{"compound": "Sc4CdPb", "space_group": "P-6m2", "method": "DFT-PBEsol", "crystal density [g cm⁻³]": 6.163, "mean NN distance [angstrom]": 2.953, "lattice parameter along the a axis [angstrom]": 5.011, "length of lattice vector c [angstrom]": 6.190, "average distance from the Cd site to its 11 nearest neighbors [angstrom]": 3.138}
{"compound": "AlC3V4 MAX phase", "space_group": "P63/mmc", "system": "biaxially strained by +4.5% in the (0001) plane", "method": "WC", "calculated band gap [eV]": 0.0}
{"compound": "ReSnTe4", "space_group": "P-6m2", "method": "rev-vdW-DF2", "lattice parameter along the a axis [angstrom]": 3.688, "length of lattice vector c [angstrom]": 14.43, "crystal density [g cm⁻³]": 7.965, "mean NN distance [angstrom]": 2.905}
{"compound": "Al4Ga", "space_group": "I4/mmm", "method": "MACE-MPA-0 (machine-learned potential)", "remark": "without LO-TO splitting", "highest-frequency Γ mode without LO–TO splitting [1/cm]": 264}